DFT results

[r2SCAN+rVV10] rutile TiO2 with 1 Ge for Ti in 16 formula units, stress-free, space group Fmmm, the ideal rutile cell's axes a ≤ b (remark: this method missed its lab check; undoped rutile TiO2 comes out much too soft): frequency of the soft mode polarized along a = 95 cm⁻¹, soft-mode frequency ωs in the b direction = 95 cm⁻¹, c-axis soft-mode frequency = 76 cm⁻¹, relative contribution of the soft mode to the lattice dielectric constant along a = 0.22, soft-mode fraction of the ionic dielectric constant along b = 0.22, soft-mode fraction of the ionic dielectric constant along c = 0.20
[r2SCAN+rVV10] Ruddlesden-Popper phase Sr₂TiO₄ with 4 Ba substituted for Sr in a cell of 4 formula units, lowest arrangement found, stress-free, space group P4/nmm, the ideal Ruddlesden-Popper cell's axes a ≤ b (remark: this method missed its lab check): frequency of the soft mode polarized along a = 89 cm⁻¹, soft-mode frequency ωs in the b direction = 89 cm⁻¹, c-axis soft-mode frequency = 209 cm⁻¹, relative contribution of the soft mode to the lattice dielectric constant along a = 0.41, soft-mode fraction of the ionic dielectric constant along b = 0.41, soft-mode fraction of the ionic dielectric constant along c = 0.37
[LDA] Ruddlesden-Popper phase Ba₄Hf₃O₁₀, fully relaxed, space group I4/mmm, axes of the ideal Ruddlesden-Popper cell with a ≤ b (remark: the same calculation in r2SCAN+rVV10 missed its lab check; its symmetry isn't settled): frequency of the soft mode polarized along a = 103 cm⁻¹, soft-mode frequency ωs in the b direction = 103 cm⁻¹, c-axis soft-mode frequency = 118 cm⁻¹, relative contribution of the soft mode to the lattice dielectric constant along a = 0.18, soft-mode fraction of the ionic dielectric constant along b = 0.18, soft-mode fraction of the ionic dielectric constant along c = 0.10
[PBEsol] SrHfO₃ (perovskite, 8 f.u. cell, 1 Mg in place of Hf, 2 La in place of Sr), lowest-energy config. found, stress = 0, SG P1, pseudocubic a ≤ b ≤ c (remark: the same calculation in r2SCAN+rVV10 missed its lab check): frequency of the soft mode polarized along a = 135 cm⁻¹, soft-mode frequency ωs in the b direction = 146 cm⁻¹, c-axis soft-mode frequency = 227 cm⁻¹, relative contribution of the soft mode to the lattice dielectric constant along a = 0.12, soft-mode fraction of the ionic dielectric constant along b = 0.12, soft-mode fraction of the ionic dielectric constant along c = 0.10
[LDA] perovskite BaTiO3, (111) film at +2% biaxial strain, space group Cm, pseudocubic axes a ≤ b ≤ c (remark: the same calculation in r2SCAN+rVV10 missed its lab check; the cell is polar, so this may be a frozen ferroelectric's response; r2SCAN+rVV10 missed a lab check of how strain shifts anatase's soft mode): frequency of the soft mode polarized along a = 159 cm⁻¹, soft-mode frequency ωs in the b direction = 152 cm⁻¹, c-axis soft-mode frequency = 152 cm⁻¹, relative contribution of the soft mode to the lattice dielectric constant along a = 0.18, soft-mode fraction of the ionic dielectric constant along b = 0.20, soft-mode fraction of the ionic dielectric constant along c = 0.20
[PBEsol] rutile cell of 8 TiO₂ formula units with 1 Ti replaced with Al and 1 H inserted interstitially, most stable candidate in the search, (101) layer of P1 symmetry locked in plane to the IrO₂ lattice, rutile prototype axes (remark: the same calculation in r2SCAN+rVV10 missed its lab check; for one orientation of the dopants; the cell is polar, so this may be a frozen ferroelectric's response; r2SCAN+rVV10 missed a lab check of how strain shifts anatase's soft mode; undoped rutile TiO2 comes out much too soft): frequency of the soft mode polarized along a = 40 cm⁻¹, soft-mode frequency ωs in the b direction = 40 cm⁻¹, c-axis soft-mode frequency = 96 cm⁻¹, relative contribution of the soft mode to the lattice dielectric constant along a = 0.43, soft-mode fraction of the ionic dielectric constant along b = 0.34, soft-mode fraction of the ionic dielectric constant along c = 0.56
[LDA] rocksalt SrO/BaO (110) superlattice, 2 and 1 cation planes in turn, stress-free, space group Immm, pseudocubic axes a ≤ b (remark: the same calculation in r2SCAN+rVV10 missed its lab check): frequency of the soft mode polarized along a = 67 cm⁻¹, soft-mode frequency ωs in the b direction = 67 cm⁻¹, c-axis soft-mode frequency = 134 cm⁻¹, relative contribution of the soft mode to the lattice dielectric constant along a = 0.36, soft-mode fraction of the ionic dielectric constant along b = 0.36, soft-mode fraction of the ionic dielectric constant along c = 0.75
[r2SCAN+rVV10] SrHfO₃ (perovskite, 8 f.u.) with Mg-for-Hf substitution (×1) and O vacancy (×1), lowest-energy config. found, stress = 0, SG P1, pseudocubic a ≤ b ≤ c (remark: this method missed its lab check): frequency of the soft mode polarized along a = 198 cm⁻¹, soft-mode frequency ωs in the b direction = 252 cm⁻¹, c-axis soft-mode frequency = 215 cm⁻¹, relative contribution of the soft mode to the lattice dielectric constant along a = 0.12, soft-mode fraction of the ionic dielectric constant along b = 0.15, soft-mode fraction of the ionic dielectric constant along c = 0.13
[r2SCAN+rVV10] perovskite modification of SrHfO₃, orthorhombic Pnma film, (001) epitaxy, isotropic in-plane strain +3%, pseudocubic axes b ≥ a (remark: this method missed its lab check; r2SCAN+rVV10 missed a lab check of how strain shifts anatase's soft mode): frequency of the soft mode polarized along a = 88 cm⁻¹, soft-mode frequency ωs in the b direction = 88 cm⁻¹, c-axis soft-mode frequency = 115 cm⁻¹, relative contribution of the soft mode to the lattice dielectric constant along a = 0.41, soft-mode fraction of the ionic dielectric constant along b = 0.41, soft-mode fraction of the ionic dielectric constant along c = 0.37
[PBEsol] anatase-type TiO₂ containing 1 interstitial H and 1 Ti-site Al for every 8 formula units, minimum-energy configuration among those examined, symmetry P1, at zero applied stress, ideal anatase axes ordered a ≤ b (remark: the same calculation in r2SCAN+rVV10 missed its lab check): frequency of the soft mode polarized along a = 192 cm⁻¹, soft-mode frequency ωs in the b direction = 143 cm⁻¹, c-axis soft-mode frequency = 338 cm⁻¹, relative contribution of the soft mode to the lattice dielectric constant along a = 0.19, soft-mode fraction of the ionic dielectric constant along b = 0.19, soft-mode fraction of the ionic dielectric constant along c = 0.30
[PBEsol] Ruddlesden-Popper phase Sr₃Ti₂O₇ with 2 Sn substituted for Ti in a cell of 2 formula units, lowest arrangement found, stress-free, space group P21/m, the ideal Ruddlesden-Popper cell's axes a ≤ b (remark: the same calculation in r2SCAN+rVV10 missed its lab check): frequency of the soft mode polarized along a = 110 cm⁻¹, soft-mode frequency ωs in the b direction = 110 cm⁻¹, c-axis soft-mode frequency = 139 cm⁻¹, relative contribution of the soft mode to the lattice dielectric constant along a = 0.31, soft-mode fraction of the ionic dielectric constant along b = 0.31, soft-mode fraction of the ionic dielectric constant along c = 0.10
[LDA] In-doped anatase TiO₂ with 2 In substituting for Ti and 1 oxygen vacancy per 24 formula units, minimum-energy arrangement among those tried, cell and ions relaxed to zero stress, Pmm2, a ≤ b along the undistorted anatase axes (remark: the same calculation in r2SCAN+rVV10 missed its lab check): frequency of the soft mode polarized along a = 114 cm⁻¹, soft-mode frequency ωs in the b direction = 252 cm⁻¹, c-axis soft-mode frequency = 312 cm⁻¹, relative contribution of the soft mode to the lattice dielectric constant along a = 0.21, soft-mode fraction of the ionic dielectric constant along b = 0.45, soft-mode fraction of the ionic dielectric constant along c = 0.12
[LDA] Pb-doped rutile TiO₂ with 1 Pb replacing Ti and 1 O vacancy per 8 formula units, lowest-energy configuration in the search, zero-stress geometry, symmetry Cm, a ≤ b along the parent rutile axes (remark: the same calculation in r2SCAN+rVV10 missed its lab check; the rutile cell is partly reconstructed; the cell is polar, so this may be a frozen ferroelectric's response; undoped rutile TiO2 comes out much too soft): frequency of the soft mode polarized along a = 130 cm⁻¹, soft-mode frequency ωs in the b direction = 130 cm⁻¹, c-axis soft-mode frequency = 157 cm⁻¹, relative contribution of the soft mode to the lattice dielectric constant along a = 0.14, soft-mode fraction of the ionic dielectric constant along b = 0.14, soft-mode fraction of the ionic dielectric constant along c = 0.49
[LDA] perovskite modification of PbTiO₃, (001)-oriented film under +2% biaxial strain, Amm2 phase, pseudocubic axes with a ≤ b (remark: the same calculation in r2SCAN+rVV10 missed its lab check; the cell is polar, so this may be a frozen ferroelectric's response; r2SCAN+rVV10 missed a lab check of how strain shifts anatase's soft mode): frequency of the soft mode polarized along a = 45 cm⁻¹, soft-mode frequency ωs in the b direction = 45 cm⁻¹, c-axis soft-mode frequency = 69 cm⁻¹, relative contribution of the soft mode to the lattice dielectric constant along a = 0.89, soft-mode fraction of the ionic dielectric constant along b = 0.89, soft-mode fraction of the ionic dielectric constant along c = 0.77
[r2SCAN+rVV10] anatase TiO2 with 1 Hf for Ti in 8 formula units, (001) film at +2% biaxial strain, space group P2, the ideal anatase cell's axes a ≤ b (remark: this method missed its lab check; the cell is polar, so this may be a frozen ferroelectric's response; r2SCAN+rVV10 missed a lab check of how strain shifts anatase's soft mode): frequency of the soft mode polarized along a = 217 cm⁻¹, soft-mode frequency ωs in the b direction = 217 cm⁻¹, c-axis soft-mode frequency = 326 cm⁻¹, relative contribution of the soft mode to the lattice dielectric constant along a = 0.20, soft-mode fraction of the ionic dielectric constant along b = 0.20, soft-mode fraction of the ionic dielectric constant along c = 0.12
[PBEsol] a (111) superlattice of perovskite SrTiO3 and SrZrO3, 3 and 1 cation planes in turn, stress-free, space group P-1, pseudocubic axes a ≤ b ≤ c (remark: the same calculation in r2SCAN+rVV10 missed its lab check; omits the quantum motion that keeps real SrTiO3 non-polar): frequency of the soft mode polarized along a = 33 cm⁻¹, soft-mode frequency ωs in the b direction = 33 cm⁻¹, c-axis soft-mode frequency = 33 cm⁻¹, relative contribution of the soft mode to the lattice dielectric constant along a = 0.29, soft-mode fraction of the ionic dielectric constant along b = 0.94, soft-mode fraction of the ionic dielectric constant along c = 0.69